| Formula | Space group | System | Theory | Remark | Result | experiment |
|---|---|---|---|---|---|---|
| hexagonal TiB2 | - | (11-20) facet, film 6.0 angstroms in thickness | GGA-PBEsol | - | work function Φ 4.69 eV | TiB2 (P6/mmm): work function 4.1 eV (298 K) |
| SnSiS2Se2 | Pm | - | r2SCAN+D3(BJ) | doubtful: it includes the strain energy of another functional's geometry | formation enthalpy -0.46 eV atom⁻¹ | - |
| CdMnZnTe3 | Imm2 | (010) surface, 6.6 Å film | GGA-PBEsol | - | electron affinity (EA) 4.47 eV | - |
| Sc3GaAl4N8 | R-3m | neutral vacancy on the N sublattice (V_N) (next to 3 Al, 1 Ga and 2 Sc), pure-element reservoirs, 32-atom supercell | rev-vdW-DF2 | doubtful: it includes the strain energy of another functional's geometry | defect formation enthalpy ΔH_f 3.78 eV | - |
| ScVGe2Si2 | Amm2 | (010) surface, 5.4 Å film | GGA-PBEsol | - | work function Φ 4.34 eV | - |
| GeBiSbTe4 | R3m | - | GGA-PBEsol | - | electron band mass 0.11 m0 | - |
| HfSn2 | P6222 | (0001) surface, 10.1 Å film | r²SCAN | - | work function Φ 4.00 eV | - |
| In4Al3GaSe4Te4 | - | 2D slab | PW91 | doubtful | IP 5.04 eV | - |
| LiAgS | I4/mmm | - | HSE | - | theoretical E_gap 2.90 eV | - |
| WMoTe4 | Pm | neutral antisite Te on the Mo sublattice (Te_Mo) (site 2 of 2), pure-element reservoirs, 24-atom supercell | vdW-DF-C09 | doubtful: it includes the strain energy of another functional's geometry | defect formation enthalpy ΔH_f 2.07 eV | - |
| Sc2InGaO6 | P-3m1 | neutral Ga interstitial, 30-atom cell, from the pure elements | MACE-MPA-0 (machine-learned potential) | - | defect formation enthalpy ΔH_f 0.85 eV | - |
| HfZrTi2N4 | I4/mmm | Mo replacing Hf (Mo_Hf), sublattice concentration 1/4 | GGA-PBEsol | - | lattice parameter a 4.379 angstrom; c-axis length 8.735 angstrom; average distance from the dopant site to its 6 nearest neighbors 2.190 angstrom; relative change in volume per atom -1.011 % | - |